First-principles data

r²SCAN+rVV10 predicts that ReCr2Li4O7 (space group P1) has a total magnetic moment per atom of 0.21 μB per atom.

DFT-PBE predicts that lanthanum oxyselenide (space group I4/mmm) has a total magnetic moment per atom of 0.00 μB per atom.

r²SCAN+rVV10 predicts that IrTe2Cl (space group Pca21) has a total magnetic moment per atom of 0.00 μB per atom.

DFT-r2SCAN predicts that RbNaBe2Sb2 (space group P-3m1) has a total magnetic moment per atom of 0.00 μB per atom.

DFT-r2SCAN gives CdBaOS (space group Pnma) a total magnetic moment per atom of 0.00 μB per atom.

DFT-r2SCAN gives ThBeO3 (space group R-3c) a total magnetic moment per atom of 0.00 μB per atom.

DFT-PBE predicts that ScGdN2 (space group R-3m) has a total magnetic moment per atom of 1.75 μB per atom.

DFT-r2SCAN predicts that Sn4Zn2Mn6Mg (space group Amm2) (remark: the magnetic order is undecided) has a total magnetic moment per atom of 0.00 μB per atom.

r²SCAN+rVV10 gives HBr3 (space group P21) a total magnetic moment per atom of 0.00 μB per atom.

r²SCAN+rVV10 gives InSiI5 (space group P1) a total magnetic moment per atom of 0.00 μB per atom.

DFT-PBE predicts that BaPrCuTe3 (space group Cmcm) (remark: 4f moments left out) has a total magnetic moment per atom of 0.00 μB per atom.

DFT-r2SCAN predicts that WP2O7 (space group P21/c) has a total magnetic moment per atom of 0.20 μB per atom.

DFT-r2SCAN gives MgPdCd (space group P-3m1) a total magnetic moment per atom of 0.00 μB per atom.

r²SCAN+rVV10 gives TaMnO4 (space group P-1) a total magnetic moment per atom of 0.00 μB per atom.

DFT-r2SCAN gives TaSrNa3O5 (space group P-1) a total magnetic moment per atom of 0.00 μB per atom.

DFT-PBE gives Li3SbSe3 (space group P63) a total magnetic moment per atom of 0.00 μB per atom.

DFT-PBE gives CaUIr2Ge6 (space group P4mm) a total magnetic moment per atom of 0.00 μB per atom.

DFT-PBE gives W3BC4 (space group R3m) a total magnetic moment per atom of 0.00 μB per atom.

DFT-r2SCAN predicts that Ba8Ni (space group I-4m2) has a total magnetic moment per atom of 0.05 μB per atom.

DFT-PBE predicts that PbLa3N (space group Pm-3m) has a total magnetic moment per atom of 0.00 μB per atom.

DFT-PBE gives AcCs3I6 (space group R-3) a total magnetic moment per atom of 0.00 μB per atom.

r²SCAN+U gives CrMnNaO4 (space group P4122) a total magnetic moment per atom of 0.86 μB per atom.

DFT-PBE gives Ti3OS (space group Cmcm) a total magnetic moment per atom of 0.00 μB per atom.

HSEsol gives CsHgScTe3 (space group Cmcm) a total magnetic moment per atom of 0.00 μB per atom.

DFT-r2SCAN predicts that SnSrNa2 (space group F-43m) has a total magnetic moment per atom of 0.00 μB per atom.

DFT-PBE predicts that AlZn2CuS4 (space group I-4) has a total magnetic moment per atom of 0.00 μB per atom.

DFT-r2SCAN predicts that CaBeCO3F2 (space group Pm) has a total magnetic moment per atom of 0.00 μB per atom.

DFT-r2SCAN gives GaPtMg (space group F-43m) a total magnetic moment per atom of 0.00 μB per atom.

r²SCAN+rVV10 gives Rb3HgF5 (space group C2/c) a total magnetic moment per atom of 0.00 μB per atom.

r²SCAN+rVV10 predicts that Ag2KF4 (space group I4/mmm) has a total magnetic moment per atom of 0.00 μB per atom.

r²SCAN+D4 gives AgLuSe2 (space group P-421m) a total magnetic moment per atom of 0.00 μB per atom.

r²SCAN+rVV10 predicts that BaBiO2Cl (space group P-4m2) has a total magnetic moment per atom of 0.00 μB per atom.